DFT results

* Cs3CuMoS4Se [P2_1/m, monoclinic]: r²SCAN+rVV10 theoretical Eg 0.5 eV
* CdMg2Te3 [P4_2/mmc, tetragonal]: hybrid DFT (HSE06) theoretical Eg 2.4 eV